Simulation summary

We ran LAK + Boltzmann transport with a constant mean free path on CsCl-type CdY (geometry optimized at the r²SCAN level) (remark: the same calculation in r2SCAN missed its lab check) and found that its initial slope dρ_H/dB of the ordinary Hall resistivity at 295 K (negative if electron-like) is 1.63 ×10⁻¹⁰ m³/C. We ran r2SCAN+rVV10 on the reaction Ti(NMe2)4 → Ti(NMe2)3* + NMe2* (dissociative adsorption) on Ru(0001) with O adatoms occupying one in four hcp hollows in a (2×2) array (in-plane supercell area 1.01 nm²) (remark: this method missed its lab check on barriers; a higher saddle may lie on the way; crowded by its periodic images; other bonds change too; the saddle covers only a later part of the step) and found that its forward barrier from the beginning of the reaction path is 0.09 eV, its relative energy of the transition state (zero = separated reactants) is -2.46 eV, its reverse activation energy is 0.16 eV and its ΔE‡_overall, largest rise from any state to a subsequent one is 0.09 eV.